Calculated properties

compound; space group; theory; enthalpy of formation [eV atom⁻¹]
Pd2 Pt1 Rb2; #12; r2SCAN meta-GGA; -0.05